Simulation summary

Within LAK on r2SCAN geometries, an H atom (of a hydroxyl; nearest O at 0.988 and 1.72 Å; its O has Zn at 2.07 Å (which has 5 O), Zn at 2.09 Å (5 O), In at 2.26 Å (7 O)) at interstitial H (charge +1; as a hydroxyl; nearest metals Zn at 2.2 Å, Zn at 2.4 Å, Zn at 2.7 Å, In at 2.7 Å and In at 2.9 Å) in amorphous InGaZnO4 (remark: such values missed their lab check, which had only other elements; a learned potential made the glass) is found to have a quadrupolar coupling C_Q(²H) of 0.221 MHz and a quadrupole asymmetry parameter η of 0.04.